Simulation summary

crystal, space group, case, theory, result
tetragonal Ba4Al, "I4/m, no. 87", on the lattice of Ba4Ga, r2SCAN, DOS within ~0.2 eV of EF 0.853 states/eV per atom; GH 6.68 GPa; VRH Young's modulus 16.83 GPa; C11 15.64 GPa; C12 9.79 GPa; C13 6.57 GPa
orthorhombic S, "Cmcm, no. 63", -, r2SCAN+D3(BJ), calculated min. direct gap 1.332 eV